Simulation summary

[SevenNet-l3i5 (machine-learned potential)] MoRh2 in Cmcm: lowest optical phonon at the zone centre (negative if imaginary) = 88.74 cm⁻¹
[r2SCAN] ZrRh2Ag in P4/mmm: lowest optical phonon at the zone centre (negative if imaginary) = 118.4 cm⁻¹
[PBEsol] ScPS in #129, with the lattice vectors of ScAsS (remark: doubtful): lowest optical phonon at the zone centre (negative if imaginary) = -356.3 cm⁻¹
[HSE06+D3] In₂Te₂BrI in #8: lowest optical phonon at the zone centre (negative if imaginary) = 21.91 cm⁻¹
[PBEsol] Pb₃S₂Se in #139: lowest optical phonon at the zone centre (negative if imaginary) = 27.57 cm⁻¹
[PBEsol] Cd₄ZnS₂Te₃ in #160: lowest optical phonon at the zone centre (negative if imaginary) = 22.62 cm⁻¹
[PBEsol] Ag₂ZnGeTe₄ in #121: lowest optical phonon at the zone centre (negative if imaginary) = 33.59 cm⁻¹, mean lattice thermal conductivity at 300 K = 2.039 W/(m K), lattice thermal conductivity across the c axis at 300 K = 2.176 W/(m K), lattice thermal conductivity along the c axis at 300 K = 1.764 W/(m K), mean lattice thermal conductivity at 300 K with a single isotope of each element = 2.057 W/(m K)
[PBEsol] ScHfIrPd in F-43m: lowest optical phonon at the zone centre (negative if imaginary) = 92.09 cm⁻¹, electron-phonon coupling constant λ = 0.557, electrons' mean free path at 300 K = 4.717 nm